DFT results

compound	space group	case	functional	remark	result
substitutional S on the Si site at the NiSi<sub>2</sub>(111)/3C-SiC(111) coincidence interface (both sides Si-terminated)	-	on the most open Si position, 1 solute per 1.13 nm², 9:13 surface-cell ratio, 13.9° in-plane rotation, SiC under 2.9% and 2.9% strain	r²SCAN	not checked against measurements; an idealized interface, with no sites tried inside the SiC	segregation energy from a substitutional site in bulk NiSi2 (negative if bound) -1.28 eV
alpha-quartz SiO2	P3221	C on Si's site next to Ge on Si's site, charge +1, C1 symmetry, local vibrational mode: the 2nd highest of 2	PBEsol at r2SCAN's lattice	its lab check passed, but had no case like this	harmonic wavenumber 1459 cm-1
ZrO<sub>2</sub>:Gd (Pca2₁, 6.25% cation-site substitution, 1.56% of O sites vacant for charge balance)	-	film orientation (111), 0% biaxial strain, Zr<sub>30</sub>Gd<sub>2</sub>O<sub>63</sub> simulation cell, one quasi-random structure	r2SCAN+rVV10	-	mean Bader charge of Gd 2.22 e; mean Bader charge of Zr 2.69 e; mean Bader charge of O -1.35 e
AlCu	C2/m, #12	randomly distributed Al_Cu substitutional defects, defect-to-lattice-site ratio 12.0:100, corresponding to 24% of the copper positions	r2SCAN on PBEsol geometries	-	density of states at the Fermi level 0.26 states/(eV atom)
*SiH<sub>3</sub>SiH<sub>2</sub> → *SiH<sub>3</sub> + *SiH<sub>2</sub> on the Si-terminated (112) facet of tetragonal-phase WSi<sub>2</sub>	-	-	optB88-vdW//rev-vdW-DF2	not checked against measurements	reaction energy (each species adsorbed separately) -0.47 eV
H-passivated Si(111) surface with one H per top-layer Si	-	ordered monolayer of the alkene C14H12 (Si-H* + R-CH=CH2 → Si-CH2CH2R*, R = biphenyl-4-yl), coverage 5.21 molecules nm⁻², 2 per surface cell	rev-vdW-DF2	this kind of calculation missed its lab check; such changes were mostly too negative	change in work function on coating (the step in the vacuum level, with no band bending) -0.69 eV
Cu(cyclo[CH2CH2CHCHCH2CHCHCH])(hfac) adsorbed on Cu(111)	-	hfac: hexafluoroacetylacetonate	rev-vdW-DF2	this method missed its lab check; some starts fell apart, so it may be short-lived	formation energy (against Cu(s), CH4(g), H2O(g), HF(g) and H2(g)) 17.56 eV
gas-phase ion-pair formation e⁻ + ScCl2(NHMe) → ScCl(NHMe)⁺ + Cl⁻ + e⁻	-	-	r2SCAN-D4//ωB97X-D3(BJ)	not checked against measurements	thermochemical threshold energy at 0 K 7.91 eV
LaLuO<sub>3</sub> with the perovskite structure	-	(001) film, -3% epitaxial strain, P21/m structure	r2SCAN+rVV10	not checked against measurements; 4f levels left out	share of O in the valence band edge 0.91; share of Lu in the valence band edge 0.08; share of La in the conduction band edge 0.65; share of Lu in the conduction band edge 0.32
gaseous Ru(allyl)Br	-	name: (allyl)bromoruthenium	ωB97M-V//ωB97X-D3(BJ)	the singlet is spin-contaminated, so the true gap is probably about twice this	electronic energy of the singlet relative to the triplet 0.32 eV
AlN in the sodium chloride structure with Be occupying 12.5% of the cation positions and 4.17% of the N positions left vacant to balance the charge	-	fully relaxed, single Al<sub>42</sub>Be<sub>6</sub>N<sub>46</sub> SQS	r2SCAN+rVV10	not checked against measurements	lattice constant a 4.024 Å
beta-trisilicon tetranitride	-	Si on the N site adjacent to H in an interstitial position (Si<sub>N</sub>–H<sub>i</sub>), charge state 0, at the N site coordinated by 3 Si at 1.73–1.74 Å	r²SCAN	such values missed their lab check	initial-state N 1s binding-energy shift from the perfect crystal (one atom 4.8 Å from the defect's centre) 0.47 eV
gas-phase dissociative electron attachment e⁻ + Ni(OMe)2 → Ni(OMe) + OCH3⁻	-	-	CCSD(T)//ωB97X-D3(BJ)	not checked against measurements; spin-contaminated	thermochemical threshold energy at 0 K 2.39 eV
HF attack in water that cleaves the Si–N bond at the SiF-NH corner of a Si<sub>4</sub>(NH)<sub>6</sub> cage (a model of silicon nitride with the other corners H-capped)	-	associative attack at 1 molar etchant, with 3 more water molecules included explicitly	ωB97M-V/SMD//B3LYP-D4	this method missed its lab check	electronic energy of the reactant complex relative to the separated reactants -40.0 kJ/mol; electronic energy of the first transition state relative to the separated reactants (Si-F forms) -24.8 kJ/mol; electronic energy of the first intermediate relative to the separated reactants (adduct) -108.5 kJ/mol; electronic energy of the second intermediate relative to the separated reactants (adduct) -107.0 kJ/mol; electronic energy of the second transition state relative to the separated reactants (Si-N breaks) -101.4 kJ/mol; electronic energy of the product complex relative to the separated reactants -183.8 kJ/mol
amorphous indium gallium zinc oxide with an atomic ratio of In:Ga:Zn = 3:1:2	-	Ga atom (bonded to 4 O; 3.95 Å from the defect) at interstitial H (charge -1; as H on metal; nearest metals In at 1.7 Å, Ga at 2.9 Å, In at 3.0 Å, In at 3.4 Å and In at 3.4 Å)	HSE06 on r2SCAN geometries	such values missed their lab check; a learned potential made the glass; usually not the lowest form at this charge	quadrupole coupling C_Q of ⁷¹Ga -19.3 MHz
the gas-phase reaction Si(nPr)Cl3 + NH3 → SiCl3(NH2) + C3H8	-	-	ωB97M(2)//PBE0-D3(BJ)	not checked against measurements; the barrier from the reactants' complex may be much higher	activation enthalpy at 298 K (one step, from separated reactants) 214.3 kJ/mol
Mo(NH<sub>3</sub>)Cl* → Mo(HCl)(NH<sub>2</sub>)* on the Mo/N-terminated β-Mo<sub>2</sub>N(001) surface	-	-	optB88-vdW//rev-vdW-DF2	this method puts whole depositions too far uphill	reaction energy (each species adsorbed separately) 1.61 eV
Si–N bond cleavage by F⁻ in the silicon nitride cluster model Si(OH)<sub>3</sub>-NH<sub>2</sub> in aqueous solution	-	associative attack at 1 molar etchant, with 4 more water molecules included explicitly	r2SCAN-D4/SMD//B3LYP-D4	this method missed its lab check; the change with temperature is unreliable; ωB97M-V's Si-N barriers are far below those from measured etch rates	log10 of the Eyring rate per bond in s⁻¹ (80 °C, 1 mol/L of etchant) 5.9
GeSi<sub>3</sub>	P-4m2, #115	Te-on-Ge substitution (TeGe), chemically ordered alloy	HSE	not converged with the cell's size; a less sure level; may be too deep; this method missed its lab check	transition level above valence band (+1/0) 0.90 eV; transition level below conduction band (+1/0) 0.02 eV
amorphous indium gallium zinc oxide with an atomic ratio of In:Ga:Zn = 1:1:4	-	O atom (bonded to 1 In and 3 Zn; 3.17 Å from the defect) at an O vacancy holding one H (charge +1; as H on metal; the missing O was bonded to 1 In, 1 Ga and 1 Zn; nearest metals In at 1.8 Å, Zn at 2.5 Å, Ga at 2.6 Å, In at 3.2 Å and Zn at 3.4 Å)	HSE06 on r2SCAN geometries	such values missed their lab check; a learned potential made the glass	quadrupole coupling C_Q of ¹⁷O 0.67 MHz
Ti in place of one Mo atom 3.1 Å below the Si-terminated tetragonal MoSi2(112) surface	-	-	rev-vdW-DF2	this method missed its lab check on pure metals	substitution energy (Ti taken from solid Ti, Mo returned to solid Mo) 0.27 eV; segregation energy (from the like site 5.0 Å deep, negative if this site is favored) -0.08 eV
amorphous HfO<sub>2</sub> surface with an OH density of 6.7 nm⁻²	-	reaction [C6H5S]* + Hf(NMe2)4 → NMe2* + [C6H5S]Hf(NMe2)3 (Hf(NMe2)4 = tetrakis(dimethylamido)hafnium) at a full inhibitor layer of benzenethiol (bound by PhSH + OH* → C6H5S* + H2O; 4.2 per nm²), less one molecule per cell,, simulation cell cross-section 1.19 nm²	rev-vdW-DF2//r2SCAN+rVV10	not checked against measurements; one patch of a glass that a learned potential made; the separated products may be too high	reaction energy (from the separated reactants to the separated products) -0.07 eV
the reaction Ru(tmm)(CO)3* → Ru(CH2C(CH)CH2)(CO)3* + H* on Ru(0001) precovered with 1.9 tmm per nm²	-	1.59 nm² cell, tmm: trimethylenemethane	rev-vdW-DF2	this method missed its lab check on clean surfaces' barriers	activation barrier from the adsorbed reactant 0.46 eV; energy of the transition state relative to the gas-phase reactant -2.75 eV; energy of the transition state less that on the clean surface, both relative to the gas 0.29 eV
H⁺ fragment ion production via e⁻ + GeH<sub>3</sub>(SiH<sub>3</sub>) → GeH<sub>2</sub>(SiH<sub>3</sub>) + H⁺ + 2e⁻ in the gas phase	-	-	B2GP-PLYP-D3(BJ)//ωB97X-D3(BJ)	not checked against measurements	thermochemical threshold energy at 0 K 16.98 eV
gaseous tris(acetylacetonato)rhodium (Rh(acac)3)	-	C atom (bonded to 3 H and C; one of 6 alike), isolated molecule	r2SCAN on r2SCAN+rVV10 geometries	-	Bader charge of C (ground state) -0.01 e; Bader charge of C (with the core hole, counting its charge) -1.13 e
ZrO<sub>2</sub> in the monoclinic P21/c phase	-	-1% biaxial strain relative to the polar phase's (001) plane, lowest-energy orientation for this phase	r2SCAN+rVV10	-	monoclinic angle 98.2 degrees; volume per cation site 34.37 Å³; mean in-plane stress (positive if tensile) -5.1 GPa
gas-phase reaction HfBr4 + HF → HfFBr3 + HBr	-	-	r2SCAN-D4//PBE0-D3(BJ)	not checked against measurements; the barrier from the reactants' complex may be much higher	activation enthalpy at 298 K (one step, from separated reactants) -8.1 kJ/mol
aqueous oxidation of the Si-Si bond of SiH3-SiH3 (a cluster model of silicon) by H2O2 with H3O⁺	-	3 additional explicit water molecules, 1 M preassociated etchant, single-step oxidation	ωB97M-V/SMD//B3LYP-D4	this method missed its lab check	Gibbs energy barrier at 25 °C (largest rise from the reactants or any minimum reached first) 134.5 kJ/mol; log10 of the Eyring rate per bond in s⁻¹ (25 °C, 1 mol/L of preassociated etchant) -10.8
gas-phase reaction SeH(NEt2) → SeH(NHEt) + C2H4	-	-	transition-state theory on PBE0-D3(BJ)	not checked against measurements	log10 of the high-pressure rate constant in s⁻¹ (200 °C) -15.6; log10 of the high-pressure rate constant in s⁻¹ (300 °C) -10.4; log10 of the high-pressure rate constant in s⁻¹ (400 °C) -6.8
the reaction TiHCl3* + H* → TiCl3* + H2* on Al-terminated Al3Ti(110)	-	-	rev-vdW-DF2	this method puts whole depositions too far uphill	reaction energy (each species adsorbed separately) 0.65 eV
cleavage of the GeCl<sub>3</sub>–NCO bond in gas-phase GeCl<sub>3</sub>(NCO)	-	-	ωB97M-V//ωB97X-D3(BJ)	not checked against measurements	bond dissociation energy at 0 K 3.85 eV
zinc blende boron monophosphide	F-43m, #216	La-on-B substitution (LaB), neutral, La relaxed off-center, defect concentration 1 × 10²⁰ cm⁻³	PBEsol (partly with r2SCAN force constants) + T-matrix and Boltzmann transport	the same calculation in r2SCAN missed its lab check; from a small supercell, whose images affect the defect strongly; the force constants are rough	lattice thermal conductivity at 300 K (free paths limited by boundaries to 20 nm) 23.5 W/(m K); lattice thermal conductivity at 300 K (free paths limited by boundaries to 100 nm) 46.2 W/(m K); lattice thermal conductivity at 300 K (free paths limited by boundaries to 1000 nm) 65.4 W/(m K)